Simulation summary

tetragonal MgTiN2 (I41/amd, #141) | r2SCAN | m*_DOS (electrons): 0.49 m_e | effective density of states in the conduction band at room temperature: 8.6e+18 cm^-3 | spacing of the two lowest CBs: 1.40 eV | effective mass of a hole (m*h): 0.54 m_e | valence-band density-of-states effective mass: 0.72 m_e | Nv at room temperature: 1.5e+19 cm^-3